Relaxed structures from a DFT study of Fe on Sn's site in Zn2SnO4 (P4122)

They can include metastable forms and reference structures, such as a clean host or a free molecule. Learned potentials proposed many of the starting structures, and made any amorphous part.

A periodic cell (FeO64Sn15Zn32, net moment 6 μB), relaxed in HSE06 with forces of up to 0.20 eV/Å left:
112
Lattice="6.133 6.133 -8.6148 6.133 -6.133 -8.6148 -6.133 6.133 -8.6148" pbc="T T T"
Zn 4.761 6.134 -23.708
O 4.542 3.201 -21.629
O 4.563 6.064 -21.601
Zn 6.134 4.753 -21.531
O 7.721 3.199 -21.442
Zn 4.577 7.678 -20.455
O 2.947 4.559 -19.481
Sn 7.576 3.064 -19.383
O 6.216 4.562 -19.441
O 2.92 1.57 -19.255
O 6.203 1.571 -19.339
O 9.068 1.583 -19.286
O 2.927 7.721 -19.285
Zn 4.593 4.571 -18.299
O 7.687 0.076 -17.281
Zn 6.068 1.384 -17.255
O 1.567 2.888 -17.319
O 7.715 2.928 -17.326
O 1.578 6.193 -17.281
O 1.58 9.049 -17.32
O 4.456 0.092 -17.216
O 10.737 0.112 -17.194
Sn 9.183 1.44 -17.227
Fe 3.127 1.523 -17.239
O 4.55 2.943 -17.154
O 4.568 6.207 -17.181
Zn 0.005 7.508 -17.228
Sn 3.072 7.563 -17.228
Zn 1.553 4.548 -16.164
Zn 7.673 4.577 -16.157
Zn 1.558 10.625 -16.092
O -0.063 1.571 -15.161
O 3.194 1.597 -15.21
O 6.039 1.56 -15.152
O 9.332 1.58 -15.173
O 3.2 7.716 -15.169
Zn 4.667 0.014 -15.128
Sn -1.452 3.063 -15.065
Sn 4.664 3.056 -15.103
Zn -1.384 6.129 -15.075
Zn 4.75 6.124 -15.077
O -0.075 7.708 -15.125
Sn -1.45 9.194 -15.07
O 3.199 -1.604 -14.968
O 6.034 -1.559 -15.037
O 9.335 -1.58 -14.992
O 6.049 4.547 -15.028
O -0.079 4.55 -15.028
O 3.195 4.559 -14.986
O -0.076 10.687 -15.025
Zn 1.592 1.555 -14.035
Zn 7.656 1.551 -14.015
Zn 1.554 7.679 -13.993
O 4.554 -2.936 -13.011
O 4.557 -0.077 -12.977
O -1.587 3.194 -13.013
O 4.549 3.203 -13.025
O -1.581 6.056 -12.969
O 4.563 6.06 -12.967
Sn 3.07 -1.444 -12.908
Zn 6.134 -1.378 -12.932
Sn 9.2 -1.435 -12.928
O 1.579 -0.072 -12.886
O 7.707 -0.069 -12.877
Sn 3.072 4.69 -12.927
Zn 6.129 4.733 -12.931
Zn -0.001 4.75 -12.922
O 1.574 6.056 -12.869
O 7.725 -2.929 -12.83
O 1.585 3.204 -12.83
O 7.715 3.198 -12.831
Zn 4.578 1.555 -11.861
Zn -1.587 7.681 -11.819
O 2.933 -1.585 -10.856
O 2.933 4.548 -10.863
O -3.214 4.553 -10.86
Sn 7.618 -3.066 -10.759
O 6.222 -1.586 -10.817
Zn 1.389 0.004 -10.774
Zn 7.514 -0.001 -10.772
Sn 1.441 3.064 -10.769
Sn 7.57 3.067 -10.77
O 0.071 4.557 -10.818
O 6.23 4.585 -10.808
Zn 1.381 6.131 -10.771
O 6.226 -4.566 -10.699
O 0.074 1.571 -10.721
O 2.931 1.585 -10.681
O 6.202 1.577 -10.72
Zn 4.589 -1.539 -9.702
Zn -1.559 4.593 -9.685
Zn 4.592 4.593 -9.694
O 1.577 0.074 -8.666
O 1.582 2.933 -8.708
Zn 6.106 -4.583 -8.644
O 4.56 0.08 -8.566
Zn 0.003 1.387 -8.617
Sn 3.064 1.447 -8.624
O -4.428 6.136 -8.619
O 4.54 -3.191 -8.521
O -1.592 2.933 -8.521
O 4.545 2.94 -8.519
Zn 1.535 4.58 -7.535
O 3.203 1.582 -6.561
O -0.07 1.57 -6.51
Sn -1.438 3.057 -6.46
O 3.198 -1.591 -6.37
Zn 1.557 1.559 -5.386
Sn 3.063 -1.449 -4.313
O 1.574 -0.077 -4.271
Zn -1.544 1.552 -3.226
Zn 1.432 0.035 -2.193

A periodic cell (FeO64Sn15Zn32, net moment 4 μB), relaxed in HSE06 with forces of up to 0.19 eV/Å left:
112
Lattice="6.133 6.133 -8.6148 6.133 -6.133 -8.6148 -6.133 6.133 -8.6148" pbc="T T T"
Zn 4.757 6.135 -23.698
O 4.559 3.21 -21.643
O 4.563 6.06 -21.594
Zn 6.132 4.745 -21.536
O 7.72 3.2 -21.44
Zn 4.576 7.686 -20.465
O 2.938 4.557 -19.489
Sn 7.576 3.06 -19.38
O 6.201 4.548 -19.416
O 2.941 1.576 -19.299
O 6.206 1.569 -19.331
O 9.072 1.582 -19.288
O 2.927 7.726 -19.292
Zn 4.557 4.55 -18.306
O 7.691 0.081 -17.279
O 1.673 2.854 -17.306
O 7.71 2.925 -17.324
O 1.575 6.2 -17.278
O 1.597 9.087 -17.326
O 10.72 0.089 -17.183
O 1.735 0.181 -17.239
O 4.415 0.16 -17.222
Zn 0.038 1.428 -17.217
Fe 3.075 1.437 -17.233
Zn 6.096 1.388 -17.245
Sn 9.201 1.44 -17.231
O 4.429 2.838 -17.165
O 4.553 6.197 -17.188
Zn 0.004 7.517 -17.232
Sn 3.065 7.575 -17.233
Zn 1.566 4.542 -16.17
Zn 7.672 4.573 -16.158
O 3.184 1.57 -15.163
O 6.03 1.56 -15.157
O 9.325 1.586 -15.174
O 3.205 7.722 -15.174
Zn 4.667 0.023 -15.079
O -0.076 1.574 -15.126
Sn 4.63 3.033 -15.092
Sn -1.449 3.064 -15.082
O 6.019 4.523 -15.065
Zn -1.376 6.135 -15.083
Zn 4.744 6.121 -15.082
O -0.066 7.71 -15.133
Sn -1.43 9.206 -15.088
O -0.055 10.704 -15.053
O 3.207 -1.581 -14.972
O 9.34 -1.581 -14.995
O 6.031 -1.545 -15.05
O -0.072 4.552 -15.041
O 3.189 4.55 -14.978
Zn 1.568 1.549 -14.01
Zn 7.659 1.551 -14.019
Zn 1.558 7.685 -13.999
O 4.556 -2.935 -13.012
O 4.562 -0.081 -12.951
O -1.592 3.204 -13.021
O 4.545 3.202 -13.017
O -1.573 6.055 -12.981
O 4.563 6.054 -12.972
Sn 3.071 -1.448 -12.908
Zn 6.135 -1.389 -12.922
Sn 9.2 -1.439 -12.936
O 1.571 -0.083 -12.865
O 7.704 -0.073 -12.882
Zn -0.001 4.748 -12.924
Sn 3.066 4.688 -12.916
Zn 6.13 4.737 -12.933
O 1.573 6.059 -12.87
O 7.721 -2.926 -12.836
O 1.574 3.207 -12.821
O 7.704 3.203 -12.838
Zn 4.571 1.557 -11.842
Zn -1.572 7.686 -11.834
O 2.932 -1.591 -10.853
O -3.208 4.553 -10.877
O 2.93 4.552 -10.855
Sn 7.629 -3.092 -10.758
O 6.239 -1.601 -10.799
Zn 1.377 -0.002 -10.764
Zn 7.517 -0.004 -10.772
Sn 1.433 3.074 -10.764
Sn 7.569 3.072 -10.775
O 0.058 4.569 -10.8
O 6.239 4.596 -10.795
Zn 1.387 6.133 -10.77
O 6.231 -4.57 -10.7
O 0.068 1.576 -10.717
O 2.922 1.589 -10.672
O 6.207 1.577 -10.718
Zn 4.595 -1.555 -9.694
Zn -1.588 4.601 -9.698
Zn 4.592 4.59 -9.694
O 1.572 0.076 -8.662
O 1.583 2.932 -8.705
O 4.562 0.075 -8.572
Zn -0.005 1.38 -8.618
Sn 3.069 1.443 -8.615
O 4.556 -3.204 -8.525
O -1.595 2.946 -8.523
O 4.552 2.935 -8.53
Zn -4.54 4.604 -7.537
Zn 1.544 4.583 -7.538
O 3.211 1.591 -6.559
O -0.077 1.572 -6.517
Sn -1.439 3.068 -6.458
O 3.198 -1.589 -6.379
Zn 1.56 1.561 -5.392
Sn 3.058 -1.441 -4.326
O 1.565 -0.08 -4.288
Zn -1.528 1.546 -3.219
Zn 1.458 0.033 -2.167

A periodic cell (FeO64Sn15Zn32, charge +3, net moment 3 μB), relaxed in DD-RSH-CAM with forces of up to 0.11 eV/Å left:
112
Lattice="6.133 6.133 -8.6148 6.133 -6.133 -8.6148 -6.133 6.133 -8.6148" pbc="T T T"
Zn 4.72 6.121 -23.716
O 6.034 4.544 -23.605
O 4.528 3.204 -21.641
O 4.554 6.055 -21.592
Zn 6.099 4.698 -21.502
O 7.739 3.176 -21.434
Zn 4.561 7.676 -20.449
O 2.932 4.537 -19.493
Sn 7.58 3.051 -19.388
O 6.224 4.535 -19.428
O 2.893 1.569 -19.346
O 6.183 1.566 -19.277
O 9.046 1.572 -19.28
O 2.925 7.76 -19.271
Zn 4.595 4.666 -18.353
Fe 3.187 1.741 -17.508
O 1.612 2.884 -17.377
O 4.427 0.093 -17.335
O 7.688 0.106 -17.264
O 7.724 2.941 -17.327
O 1.586 6.217 -17.289
O 1.615 9.07 -17.314
O 10.74 0.14 -17.195
Sn 9.197 1.443 -17.236
Zn 6.229 1.512 -17.201
O 4.566 6.221 -17.16
Zn 0.004 7.53 -17.23
Sn 3.074 7.567 -17.228
O 4.568 2.946 -17.09
O 2 0.254 -16.487
Zn 1.519 4.576 -16.18
Zn 1.563 10.376 -15.873
O 2.618 0.98 -15.61
O -0.139 1.592 -15.155
O 5.931 1.57 -15.156
O 9.3 1.608 -15.191
O 3.214 7.728 -15.176
Sn -1.493 3.086 -15.073
Sn 4.824 3.224 -15.106
Zn -1.371 6.141 -15.092
Zn 4.768 6.201 -15.058
O -0.069 7.731 -15.13
Sn -1.461 9.192 -15.075
O 9.35 -1.573 -14.981
O 3.189 4.422 -14.999
O -0.092 4.536 -15.04
O 6.133 4.651 -15.037
O 3.273 -1.604 -14.943
Zn 4.881 -0.065 -14.943
Zn 7.717 1.559 -13.957
Zn 1.552 7.637 -13.988
Zn 1.185 1.494 -13.755
O 4.545 3.167 -13.094
O 4.569 -2.942 -13.011
O 4.542 -0.082 -12.974
O -1.609 3.199 -13.024
O -1.571 6.034 -12.988
O 4.551 6.013 -12.997
Sn 3.08 -1.477 -12.887
Zn 6.141 -1.428 -12.894
Sn 9.198 -1.433 -12.935
O 7.696 -0.081 -12.876
Sn 3.062 4.646 -12.938
Zn -0.001 4.733 -12.938
Zn 6.149 4.761 -12.906
O 1.588 6.009 -12.881
O 7.715 -2.912 -12.838
O 1.561 -0.144 -12.842
O 1.58 3.169 -12.822
O 7.701 3.228 -12.82
Zn -1.528 7.672 -11.904
Zn 4.559 7.658 -11.852
Zn 4.591 1.553 -11.827
O 2.927 -1.611 -10.862
O 2.948 4.527 -10.894
O -3.229 4.59 -10.882
Sn 7.566 -3.034 -10.81
O 6.213 -1.561 -10.816
Zn 1.4 -0.01 -10.75
Zn 7.518 0.03 -10.773
Sn 1.464 3.063 -10.762
Sn 7.58 3.1 -10.756
O 0.098 4.546 -10.83
O 6.274 4.639 -10.783
Zn 1.396 6.12 -10.771
O 6.239 -4.564 -10.694
O 0.092 1.582 -10.743
O 2.943 1.598 -10.68
O 6.227 1.619 -10.714
Zn -1.552 4.416 -9.814
Zn 4.569 -1.508 -9.694
Zn 4.599 4.605 -9.687
Zn 6.044 -4.513 -8.656
O 1.6 0.117 -8.693
O 1.601 2.936 -8.726
O 4.564 0.106 -8.569
Zn 0.018 1.403 -8.628
Sn 3.089 1.474 -8.634
O 4.511 -3.17 -8.518
O -1.592 2.925 -8.511
O 4.555 2.956 -8.513
Zn 1.626 -1.488 -7.582
Zn 1.582 4.572 -7.557
O 3.217 1.597 -6.583
O -0.062 1.593 -6.527
Sn -1.418 3.049 -6.454
O 3.209 -1.575 -6.37
O -0.059 4.541 -6.427
Zn 1.581 1.58 -5.435
Sn 3.069 -1.446 -4.333
O 1.591 -0.074 -4.336
Zn 1.412 0.084 -2.374

A periodic cell (FeO64Sn15Zn32, charge +1, net moment 3 μB), relaxed in DD-RSH-CAM with forces of up to 0.17 eV/Å left:
112
Lattice="6.133 6.133 -8.6148 6.133 -6.133 -8.6148 -6.133 6.133 -8.6148" pbc="T T T"
Zn 4.744 6.126 -23.702
O 4.519 3.185 -21.631
O 4.551 6.038 -21.593
Zn 6.126 4.738 -21.523
O 7.73 3.189 -21.43
Zn 4.589 7.666 -20.469
O 2.942 4.535 -19.488
Sn 7.573 3.052 -19.383
O 6.227 4.547 -19.434
O 6.2 1.564 -19.309
O 9.06 1.588 -19.28
O 2.932 7.753 -19.278
O 2.886 1.538 -19.231
Zn 4.595 4.585 -18.304
O 7.694 0.103 -17.28
O 1.584 2.913 -17.321
O 7.727 2.93 -17.333
O 1.576 6.227 -17.284
O 1.604 9.069 -17.331
O 10.704 0.104 -17.185
Sn 9.198 1.444 -17.233
Zn 6.173 1.487 -17.198
Fe 3.066 1.615 -17.233
O 4.557 6.226 -17.18
Sn 3.068 7.573 -17.23
O 4.547 2.914 -17.144
O 1.648 0.092 -17.025
Zn 1.536 4.585 -16.161
Zn 1.548 10.562 -16.029
O 3.247 1.537 -15.234
O -0.067 1.563 -15.157
O 9.338 1.587 -15.185
O 3.199 7.752 -15.184
O 5.995 -1.513 -15.056
O 6.029 1.571 -15.138
Sn -1.441 3.051 -15.082
Sn 4.658 3.073 -15.103
O 6.03 4.548 -15.053
Zn -1.399 6.129 -15.086
Zn 4.745 6.144 -15.079
O -0.094 7.715 -15.126
Sn -1.47 9.189 -15.063
O 3.222 -1.565 -14.954
O 9.322 -1.599 -14.973
O -0.096 4.547 -15.031
O 3.189 4.535 -14.978
O -0.103 10.67 -15.001
Zn 4.712 0.079 -14.871
Zn 1.583 1.532 -14.022
Zn 7.688 1.54 -13.998
Zn 1.541 7.665 -13.995
O 4.547 -2.93 -13.027
O -1.599 3.189 -13.035
O 4.549 3.199 -13.041
Zn 6.125 4.702 -12.955
O -1.59 6.031 -12.973
O 4.561 6.037 -12.98
Sn 3.065 -1.467 -12.887
Sn 9.198 -1.454 -12.925
Zn 6.14 -1.431 -12.894
O 1.588 -0.101 -12.877
O 4.557 -0.103 -12.888
O 7.704 -0.096 -12.87
Zn 0.005 4.737 -12.942
Sn 3.069 4.679 -12.927
O 1.581 6.036 -12.872
O 7.717 -2.932 -12.808
O 1.613 3.186 -12.833
O 7.717 3.202 -12.825
Zn 4.576 7.674 -11.854
Zn 4.587 1.572 -11.816
Zn -1.584 7.665 -11.828
O 2.922 -1.609 -10.854
O 0.103 4.536 -10.85
O 2.942 4.533 -10.879
O -3.222 4.569 -10.894
O 6.235 -1.585 -10.797
Zn 1.397 -0.004 -10.764
Zn 7.52 0.01 -10.771
Sn 1.468 3.054 -10.785
Sn 7.581 3.091 -10.771
O 6.268 4.621 -10.794
Zn 1.389 6.126 -10.764
O 6.235 -4.562 -10.712
Sn 7.606 -3.061 -10.746
O 0.091 1.581 -10.724
O 2.935 1.588 -10.664
O 6.229 1.607 -10.71
Zn -1.547 4.431 -9.821
Zn 4.584 -1.535 -9.688
Zn 4.596 4.596 -9.689
O -1.644 6.23 -8.832
Zn 6.09 -4.643 -8.654
O 1.58 0.099 -8.666
O 1.59 2.939 -8.73
O 4.551 0.099 -8.569
Zn 0.004 1.4 -8.625
Zn 6.127 1.4 -8.61
Sn 3.065 1.46 -8.618
O 4.537 -3.202 -8.518
O -1.604 2.938 -8.522
O 4.542 2.939 -8.505
Zn 1.548 -1.536 -7.547
Zn 1.534 4.595 -7.546
O 3.197 1.588 -6.571
O -0.095 1.606 -6.525
Sn -1.449 3.087 -6.469
O 3.209 -1.609 -6.38
Zn 1.546 1.572 -5.418
Sn 3.064 -1.467 -4.345
O 1.574 -0.102 -4.346
Zn 1.42 0.078 -2.36

A periodic cell (FeO64Sn15Zn32, net moment 4 μB), relaxed in DD-RSH-CAM:
112
Lattice="6.133 6.133 -8.6148 6.133 -6.133 -8.6148 -6.133 6.133 -8.6148" pbc="T T T"
Zn 4.75 6.139 -23.71
O 4.535 3.2 -21.641
O 4.559 6.047 -21.602
Zn 6.133 4.74 -21.532
O 7.731 3.199 -21.432
Zn 4.585 7.675 -20.458
O 2.945 4.548 -19.494
Sn 7.581 3.064 -19.383
O 6.232 4.558 -19.44
O 6.221 1.578 -19.338
O 9.067 1.595 -19.273
O 2.93 7.728 -19.28
O 2.915 1.573 -19.247
Zn 4.599 4.577 -18.302
O 7.699 0.092 -17.28
O 1.576 2.891 -17.331
O 7.72 2.933 -17.337
O 1.583 6.208 -17.281
O 1.589 9.035 -17.331
O 4.455 0.11 -17.206
O 10.729 0.138 -17.197
Zn 6.078 1.399 -17.247
Fe 3.135 1.547 -17.239
Sn 9.179 1.452 -17.225
O 4.564 6.222 -17.184
Zn 0.004 7.519 -17.231
Sn 3.072 7.566 -17.233
O 4.547 2.947 -17.142
Zn 1.55 4.555 -16.162
Zn 7.668 4.586 -16.157
Zn 1.559 10.566 -16.06
O -0.083 1.587 -15.17
O 3.196 1.609 -15.219
O 9.334 1.592 -15.183
O 3.2 7.724 -15.181
Zn 4.665 0.013 -15.127
O 6.029 1.57 -15.144
Sn -1.464 3.07 -15.066
Sn 4.66 3.054 -15.097
Zn -1.396 6.134 -15.075
Zn 4.736 6.122 -15.077
O -0.089 7.716 -15.124
Sn -1.462 9.192 -15.073
O 9.337 -1.589 -14.982
O -0.098 4.549 -15.029
O 3.199 4.55 -14.972
O 6.032 4.543 -15.029
O -0.095 10.678 -15.028
Zn 1.583 1.549 -14.041
Zn 7.655 1.543 -14.012
Zn 1.549 7.669 -13.991
O 4.547 -2.939 -13.02
O 4.551 -0.093 -12.975
O -1.597 3.196 -13.025
O 4.54 3.204 -13.033
O -1.586 6.039 -12.969
O 4.555 6.04 -12.964
Sn 3.074 -1.453 -12.91
Zn 6.133 -1.39 -12.933
Sn 9.203 -1.446 -12.931
O 1.584 -0.092 -12.89
O 7.714 -0.091 -12.879
Zn 0 4.738 -12.921
Sn 3.066 4.679 -12.923
Zn 6.128 4.723 -12.931
O 1.579 6.039 -12.868
O 7.734 -2.932 -12.818
O 1.591 3.202 -12.822
O 7.723 3.199 -12.821
Zn 4.582 1.55 -11.859
Zn -1.579 7.674 -11.817
O 2.931 -1.592 -10.87
O -3.214 4.546 -10.874
O 2.935 4.542 -10.871
Sn 7.624 -3.069 -10.76
O 6.238 -1.592 -10.816
Zn 1.4 0.006 -10.776
Zn 7.529 -0.002 -10.772
Sn 1.449 3.07 -10.774
Sn 7.581 3.067 -10.77
O 0.086 4.553 -10.815
O 6.245 4.575 -10.807
Zn 1.389 6.131 -10.767
O 6.24 -4.561 -10.698
O 0.092 1.579 -10.723
O 2.93 1.596 -10.667
O 6.222 1.582 -10.724
Zn 4.59 -1.523 -9.707
Zn -1.557 4.608 -9.68
Zn 4.597 4.605 -9.693
Zn 6.072 -4.525 -8.651
O 1.583 0.094 -8.666
O 1.592 2.932 -8.723
O 4.555 0.099 -8.568
Zn 0.002 1.4 -8.619
Sn 3.068 1.458 -8.62
O -4.412 6.096 -8.616
O 4.512 -3.17 -8.51
O -1.602 2.929 -8.508
O 4.54 2.942 -8.51
Zn 1.532 4.586 -7.539
O 3.201 1.59 -6.57
O -0.089 1.573 -6.51
Sn -1.444 3.059 -6.458
O 3.195 -1.595 -6.355
O -0.109 4.563 -6.422
O -2.932 4.514 -6.34
Zn 1.55 1.554 -5.39
Sn 3.063 -1.456 -4.31
O 1.578 -0.093 -4.279
Zn -1.543 1.543 -3.225
Zn 1.441 0.033 -2.211
